Calculated properties

rhombohedral BaMgC₂O₆ (R3̄m) by HSE06@PBE → theoretical energy band gap 6.17 eV
hexagonal Ni₂Si (P6̄2m) by AM05 → density of states N(E) averaged over approximately E_F ± 0.4 eV 0.472 states/eV per atom
monoclinic MnFe₂Ni₃ (P2/m), (001)-oriented surface, t_film = 18.2 Å by DFT-PBE → net magnetization 1.64 μB/atom
tetragonal Mg₂Zn (I4/mmm), (101)-oriented surface, t_film = 6.2 Å by PET-OMAD-S (machine-learned potential) → E_surf 0.86 J m-2
orthorhombic ThTiB₄ (Cmmm), Hf on the Th site, site fraction 1/4 by DFT-r2SCAN → unit-cell parameter a 7.513 Å, unit-cell parameter b 9.620 Å, c lattice constant 3.646 Å, ⟨d_NN⟩ (dopant site, 18-fold coordination) 2.844 Å, ΔV/V (per-atom volumes) -3.904 %
tetragonal InBi (P4/nmm), (100)-oriented surface, t_film = 7.4 Å by DFT-PBE → work function 3.98 eV
rhombohedral GeSb₂S₂Te₂ (R3m), 2D form, number of layers: 1 by rev-vdW-DF2 (remark: doubtful) → ionisation energy 6.33 eV
SnGe (R-3m), neutral Ge vacancy, 28-atom cell by DFT-PBE → mean radial displacement of the defect's first coordination shell (positive outward) -0.470 Å, largest displacement of a host atom 0.675 Å
InSb3Te6, sheet by DFT-r2SCAN (remark: doubtful) → conduction band minimum below the vacuum level 4.56 eV
rhombohedral BiAgSeTe (R3m), neutral Te vacancy defect, 28 atoms per supercell, pure elements as reference by DFT (LDA) → formation energy 1.47 eV
Hg3PbS4 (Pm-3m) by DFT-PBEsol → crystallographic density D_x 9.003 g cm⁻³, average nearest-neighbor distance 2.785 Å, unit-cell parameter a 5.571 Å, average distance between Pb and its 6 nearest neighbours 2.785 Å, average distance between Hg and its 6 nearest neighbours 2.785 Å
monoclinic TiSiN₂O (Cc) by DFT-PBEsol → mean electronic dielectric constant ε_∞ 4.826
In2Ga4AsP5 (Cm) by DFT (LDA) → hole effective mass (harmonic mean over directions) 0.156 m_e
orthorhombic Zn₃S₂Se (Imm2) by DFT-PBEsol → cell volume per atom 20.2 Å^3/atom
zinc-blende AlSb, neutral Sb vacancy defect, calculated in a cell of 32 atoms by DFT-PBEsol (remark: doubtful) → net μ_spin per cell 0.498 Bohr magnetons, maximum local spin moment 0.019 Bohr magnetons
rhombohedral ScAlIn₂O₆ (R3) by SevenNet-l3i5 (machine-learned potential) → C44 70.83 GPa, highest Gamma-point phonon wavenumber of the calculated cell 616.8 1/cm, enthalpy of mixing ΔH_mix from the R3 end members ScIn₃O₆ and ScAl₃O₆ 31.68 meV/atom, ν_H 0.315, aggregate compressional wave velocity V_P 6.864 km/s, shear sound speed (polycrystalline) 3.570 km/s